crystal; symmetry; theory; remark; HSE06 mean altermagnetic band splitting [eV]
LuTiO3; Cc; a test of r2SCAN+U's magnetic order (no splitting calculated); not an altermagnet; 0.000
FeCN2; P63/mmc; HSE06 hybrid DFT; -; 0.046